Simulation summary

crystal, symmetry, case, method, remark, result
rutile GeO2, P42/mnm, "Ru on Ge's site, charge 0, spin 1, about D2h symmetry, nucleus: Ge with 6 O at 1.86 to 1.91 Å, 3.46 Å from the atom with the most spin, mean of 4 alike", hybrid DFT (HSE06), -, ⁷³Ge quadrupolar coupling constant 17.8 MHz; asymmetry parameter η 0.62; Voronoi spin population of the atom 0.003 electrons; Ns↑ − Ns↓ in the atom's PAW sphere 0.001 electrons; atomic p spin population ρp (PAW sphere) 0.001 electrons; d contribution to the site's PAW-sphere spin magnetisation 0.001 electrons
hexagonal La2O3, P-3m1, "Ge on La's site next to a vacancy of La, charge -1, spin 1/2, about C1 symmetry, nucleus: Ge with 4 O at 1.76 to 1.79 Å, part of the defect, 3.37 Å from the atom with the most spin", PBEsol on HSE06 geometries, this charge is never the stable one, ⁷³Ge quadrupolar coupling constant -17.8 MHz; Voronoi spin population of the atom -0.001 electrons
cubic Y2O3, Ia-3, "Ge on Y's site next to a vacancy of O, charge 0, spin 1/2, on the Y site with 6 O at a mean 2.28 Å, about C1 symmetry, nucleus: Ge with 2 O at 1.92 Å, part of the defect and with the most spin", DD-PBE0 on HSE06 geometries, this charge is never the stable one, ⁷³Ge quadrupolar coupling constant 33.7 MHz; Voronoi spin population of the atom 0.390 electrons
α-aluminum oxide, "R-3c, rhombohedral", "C–Ge defect pair (C_Al–Ge_Al), charge +1, spin 1/2, about C3 symmetry, nucleus: Ge with 6 O at 1.85 to 1.93 Å, part of the defect, 3.6 Å from the atom with the most spin", DD-PBE0 on HSE06 geometries, -, ⁷³Ge quadrupolar coupling constant -7.10 MHz; Voronoi spin population of the atom 0.000 electrons
quartz (silicon dioxide), "P3_221, trigonal", "Ge–Cu defect pair (Ge_Si–Cu_i), charge +2, spin 1/2, about C1 symmetry, nucleus: Ge with 4 O at 1.68 to 1.81 Å, part of the defect, 2.84 Å from the atom with the most spin", DD-PBE0 on HSE06 geometries, -, ⁷³Ge quadrupolar coupling constant -55.2 MHz; Voronoi spin population of the atom 0.000 electrons
monoclinic ZrO2, P21/c, "Ge on Zr's site next to Ge on Zr's site, charge -1, spin 1/2, about C1 symmetry, nucleus: Ge with 3 O at 1.83 to 1.87 Å, part of the defect and with the most spin", DD-PBE0 on HSE06 geometries, this charge is never the stable one, ⁷³Ge quadrupolar coupling constant 31.9 MHz; Voronoi spin population of the atom 0.476 electrons
wurtzite AlN, P63mc, "Ge on Al's site next to a vacancy of N, charge +1, spin 1/2, about Cs symmetry, nucleus: Ge with 3 N at 1.93 Å, part of the defect and with the most spin", PBEsol on HSE06 geometries, -, ⁷³Ge quadrupolar coupling constant 30.5 MHz; Voronoi spin population of the atom 0.214 electrons